Within r2SCAN+rVV10, the Cu_4 cluster on OH/H-terminated Si(100)-(2×1) (one OH and one H per dimer, all OH on the same side of the dimer row) (lowest heaped or upright form) (remark: may include a change of the surface itself; an atom lies within the surface) is found to have a d_min(Cu-Cu) in the cluster of 2.31 Å, a d_min(H_surf) of 1.67 Å, a net Bader charge of the cluster of -0.37 e, a m_s of the cluster (Hirshfeld, net) of 0.0 μB and an E_adh (vs. isolated cluster at its as-adsorbed geometry, positive if bound) of 5.17 eV.